Computed values

We ran HSE06+D3 on a 2D sheet of monoclinic GeSbSe (C2/m) (1L) and found that its calculated direct band gap is 1.463 eV.
When ZnSi2O5 (Cmcm) is calculated with DFT-HSE06, the calculated direct band gap is 6.168 eV.
When a 2D sheet of monoclinic InGa5Se2S4 (Cm) (thickness of 2 layers) is calculated with HSE12, the calculated direct band gap is 2.837 eV.
When Hf3Ti2Se10 (C2/m) is calculated with r²SCAN+D3(BJ)-ATM, the calculated direct band gap is 0.279 eV.
When the (110) surface of orthorhombic KSrBr3 (Cmcm) (12.6 Å slab) is calculated with r²SCAN+rVV10, the calculated direct band gap is 4.501 eV.
We ran DFT-HSE06 on the (11-20) surface of rhombohedral Mg2Cd3Se3Te2 (R3m) (8.8 Å slab) and found that its calculated direct band gap is 2.431 eV.
We ran optB86b-vdW on a sheet of BiTe2 (C2/m) (3 layers) and found that its calculated direct band gap is 0.495 eV.
We ran HISS on the (100) surface of monoclinic Cs2Tl3Cl5 (C2/m) (6.7 Å slab) and found that its calculated direct band gap is 4.574 eV.
We ran PBEsol+D3(BJ) on a 2D sheet of monoclinic In2Ga2SSe3 (Pm) (1L) and found that its calculated direct band gap is 1.702 eV.
When monoclinic Y4N2S2Se (C2/m) is calculated with DFT-r2SCAN, the calculated direct band gap is 1.793 eV.
When the (010) surface of orthorhombic Ba2SrS3 (Immm) (9.3 Å slab) is calculated with DFT (LDA), the calculated direct band gap is 2.050 eV.
When Ge5Si (P21/m) is calculated with MS1, the calculated direct band gap is 0.844 eV.